First-principles data

Formula & Space group & System & Method & Remark & Classical capture barrier from the configuration-coordinate curves (hole capture at charge 0) [eV] & Marcus capture barrier (hole capture at charge 0) [eV] \\
\hline
alpha-Al$_2$O$_3$ & R$\bar{3}$c & substitutional indium impurity at the aluminum site, spin-polarized, total moment 1 μB at charge state +1 and 0 μB at charge state 0 & hybrid DFT (HSE06) & from an extrapolated curve; such barriers missed their lab check, and real ones can be far lower & 0.15 & 0.18 \\